Simulation summary

r2SCAN run on Sc4AlInN6 (Cmmm) finished: bulk modulus B0 = 211 GPa
PBEsol run on ordered Ge0.7Si0.3 (Cm), neutral vacancy on the silicon sublattice (site 1 of 2), supercell of 30 atoms finished: average outward displacement of the defect's nearest neighbors = -0.395 Å, displacement d_max of the most displaced host atom = 0.767 Å
PBE0@PBE run on beta-silicon nitride, (0001) slab, film thickness 5.8 Å finished: electron affinity = 3.1 eV [expt.: Si3N4 (amorphous): electron affinity 2.1 eV]
PBEsol run on ordered Hg0.75Zn0.25Se0.5Te0.25S0.25 (Pm) finished: ΔEf = -0.2 eV per atom
HSE06@PBE run on HfGeSi2O8 (Pmm2), neutral vacancy on the oxygen sublattice (site 4 of 8), supercell of 24 atoms finished: theoretical widest DOS gap near the Fermi level EF = 3.261 eV, theoretical HOMO-LUMO energy gap ΔEHL = 3.261 eV
PBE run on PdAuSn8, (010)-cut slab, thickness ≈ 12 Å, indices referred to the ordered cell, Sb substituted for the outermost Sn finished: work function Φ = 4.3 eV
PET-OMat-S+D3(BJ) (machine-learned potential) run on VBrCl (Cm), neutral Br vacancy, 36-atom cell, from the pure elements (remark: doubtful: it relaxed to a cell whose proportions differ from the given one's by over 8%) finished: E_form = 3.7 eV
r2SCAN run on HfZrGeTiO8 (I-4) finished: density ρ = 6.930 g/cm³, mean nearest-neighbour distance = 1.926 Å, a-axis length = 4.962 Å, lattice parameter c = 10.09 Å, Zr–neighbour distance averaged over the 4 closest atoms = 2.064 Å, Ge–neighbour distance averaged over the 4 closest atoms = 1.773 Å
LDA run on rutile VO2 (P42/mnm), (100) surface, 6.8 Å film finished: surface energy per unit area = 1.0 J m⁻²
PBEsol run on ordered Zr0.5Ti0.5N (R-3m), lead-for-titanium substitution, sublattice concentration 1/7 finished: a-axis length = 3.177 Å, lattice parameter c = 15.23 Å, avg. dopant–NN distance (6 neighbors) = 2.399 Å, volume change per atom = 4.983 %
PBE run on tungstic oxide (P4/mmm), ε_biaxial = -1%, strain plane (001) finished: theoretical widest DOS gap near the Fermi level EF = 0.605 eV, theoretical HOMO-LUMO energy gap ΔEHL = 0.605 eV [expt.: unstrained WO3 (P21/c): band gap 2.8 eV (approximate)]
PBEsol run on wurtzite InAs (P63mc) finished: ΔEf = -0.2 eV per atom [expt.: InAs (F-43m): formation enthalpy -58.6 kJ/mol, or -0.304 eV/atom (298 K)]
PET-OMat-S (machine-learned potential) run on InGa2Al3P6 (Cm) finished: bulk modulus B0 = 76 GPa
PBE run on LiAg, (001) film, about 9 Å thick, with Zn for the outermost Ag finished: mean nearest-neighbour distance = 2.695 Å, thickness excluding van der Waals radii = 7.744 Å, first-neighbor distance from a substitutional site to the film's host atoms = 2.639 Å
PBEsol run on Sn3SeTe2 (P-3m1), (10-10) slab, film thickness 15.1 Å finished: electron affinity = 4.2 eV
revTPSS run on AuCu3-type YSn3 (Pm-3m), neutral Sn interstitial, 32-atom cell, Y-rich (remark: doubtful: it includes the strain energy of another functional's geometry) finished: E_form = 3.6 eV
HSE06@PBE run on ordered GeS0.25Se0.25Te0.5 (Pm) finished: theoretical bandgap energy = 0.3 eV
LDA (VWN) run on elemental silver (R-3m), (11-20) slab, film thickness 8.6 Å (remark: doubtful: it includes the strain energy of another functional's geometry) finished: surface energy per unit area = 1.4 J m⁻² [expt.: Ag (Fm-3m): mean surface energy 1.14 J/m²]
optB88-vdW run on Zr2Ir (I4/mcm), (101) surface, 8.5 Å film finished: near-Fermi-level density of states (DOS, window half-width ≈ 0.2 eV) = 1.112 states/eV per atom
rVV10 run on InGaAlAs3 (P3m1) (remark: doubtful: the gap is so narrow that the bands may be crossed or inverted) finished: theoretical lowest direct bandgap = 0.046 eV
PBEsol run on Co2NiGe (Fm-3m) finished: lowest optical-branch frequency at the BZ center (negative for an imaginary mode) = 174.2 1/cm
LDA run on ordered InGa0.5Al0.5O3 (Cm), neutral aluminum-on-indium antisite defect (6-fold site), supercell of 30 atoms finished: theoretical widest DOS gap near the Fermi level EF = 1.200 eV, theoretical HOMO-LUMO energy gap ΔEHL = 1.200 eV
rev-vdW-DF2 run on CdI2-type platinum diselenide, two-dimensional (2D) nanosheet, number of layers: 4 finished: work function Φ = 4.8 eV
MACE-MPA-0 (machine-learned potential) run on NiCu5 (P4/mmm), (110) slab, film thickness 5.3 Å finished: surface energy per unit area = 1.5 J m⁻²